First-principles data

With rev-vdW-DF2, we obtain for an ordered monolayer of the alcohol C8H18O (R-OH → RO* + ½ H2, R = octyl) on bare Au(111) surface (5.49 molecules per nm², 2 per cell) (remark: without the herringbone reconstruction) a gauche defect count of the molecular tails of 0 per cell, an average number of bonds between adsorbate and surface, N$_{b}$ of 2 per molecule and a bond length ⟨r(O_mol–Au_surf)⟩ of 2.27 Å.
Calculations on an ordered monolayer of the carboxylic acid C11H5F17O2 (R-COOH → RCOO* + ½ H2, R = 1H,1H,2H,2H-perfluorodecyl) on bare Nb(110) surface (2.61 molecules per nm², 1 per cell) with rev-vdW-DF2 (remark: a carboxylate has bent over, and binds through its carbon too) yield a gauche defect count of the molecular tails of 0 per cell, an average number of bonds between adsorbate and surface, N$_{b}$ of 8 per molecule, a bond length ⟨r(O_mol–Nb_surf)⟩ of 2.21 Å and a bond length ⟨r(C_mol–Nb_surf)⟩ of 2.49 Å.